First-principles data

Sr3ZnPtO6 in R-3c
functional: r²SCAN
thermal expansion coefficient along the a axis at 300 K: 14.4 ×10⁻⁶ K⁻¹
thermal expansion coefficient along the b axis at 300 K: 14.4 ×10⁻⁶ K⁻¹
lattice thermal expansion coefficient (1/c)(dc/dT) at 300 K: 12.0 ×10⁻⁶ K⁻¹

Na4Pu3TiS8 in C2/m
functional: r²SCAN
magnetization: 0.52 T

hexagonal close-packed Tm
functional: HSE06+D3
remark: 4f moments left out
total magnetic moment per atom: 0.65 μB/atom
measured: saturation moment per atom = 7.1 μB (hcp)

NiAu3As8 in R-3, 197Au Mössbauer effect
functional: r²SCAN
Au quadrupole splitting: -0.23 mm/s
main component V_zz of the EFG tensor at Au: -2.16 ×10²¹ V/m²
η of the EFG at Au: 0.35